| Compound | Space group | Case | Method | Remark | Result | measured |
|---|---|---|---|---|---|---|
| CeLaTe$_6$ | Amm2 | - | PBE+D3(BJ) | - | lattice parameter a 4.367 Å; b-axis lattice constant 4.356 Å; c-axis length 25.46 Å; theoretical density 7.164 g/cm3; mean NN distance 3.152 Å; mean layer spacing 12.73 Å | - |
| Mn$_2$SSe | R$\bar{3}$m | - | DFT (PBEsol) | - | maximum local spin moment 3.911 Bohr magnetons | - |
| Pt$_{10}$AuAlP$_2$ | Pmmm | - | r2SCAN meta-GGA | doubtful | electronic density of states near the Fermi level (within about 0.4 eV) 0.435 states/eV per atom | - |
| Li$_2$TaNbO$_6$(010) slab | Amm2 | slab thickness = 9.8 Å | DFT (PBE) | - | electron affinity 4.35 eV | - |
| InGa$_2$P$_3$ | P3m1 | neutral point defect V$_\text{P}$ (next to 4 Ga), supercell size: 24 atoms | r2SCAN meta-GGA | - | average outward relaxation of the first-neighbor shell around the defect -0.091 Å; maximum displacement of a host atom from its unrelaxed position 0.417 Å | - |
| gray tin (tin) | - | - | PBEsol+D3(BJ) | - | computed bandgap energy 0.00 eV | band gap 0.0 eV (α (gray tin), zero-gap) |
| Hf$_2$ZrC$_3$ | C2/m | - | PET-OMat-S (machine-learned potential) | - | enthalpy of formation -0.97 eV/atom | - |
| Pt$_3$PdGe$_2$Si$_2$ | Pm | neutral point defect Ge$_\text{Pd}$, supercell size: 32 atoms | DFT (PBEsol) | - | electronic density of states near the Fermi level (within about 0.4 eV) 0.307 states/eV per atom | - |
| GaAlN$_2$(100) slab | Pmn2$_1$ | slab thickness = 9.5 Å | HSE06@PBE | - | computed minimum direct band gap 3.592 eV | - |
| Cu2GaInO4 | P-3m1 | neutral Ga vacancy, 32-atom cell | HSE06 hybrid DFT | doubtful | computed widest gap in the density of states around E$_F$ 0.453 eV | - |
| FeCoB | Fmmm | point defect Cu$_\text{Fe}$, 1 out of 12 | DFT (PBEsol) | - | electronic density of states near the Fermi level (within about 0.4 eV) 0.867 states/eV per atom; spin polarization ratio near the Fermi energy -28.34 %; total spin magnetic moment of the cell 30.51 Bohr magnetons; maximum local spin moment 1.779 Bohr magnetons | - |
| FeNiB$_2$ | Amm2 | - | PET-OMat-S (machine-learned potential) | - | enthalpy of formation -0.30 eV/atom | - |